Q: What does a mean-field microkinetic model on rev-vdW-DF2 (worse than guessing on published processes) give for thermal atomic layer deposition of iridium on the Ir(100) surface from CpIr(η4-C4H6) followed by O2 (doses: 10 Pa for 2 s then 100 Pa for 10 s, with 5 s purges) (remark: this model missed its lab check; depends on steps whose barriers are unknown; the model has no sink for the precursor's carbon, so any that stays limits growth; self-limited growth)?
A: The net growth per cycle (GPC) of Ir at 200 °C is 2.1 atoms/nm² and the net growth per cycle (GPC) of Ir at 300 °C is 2.0 atoms/nm².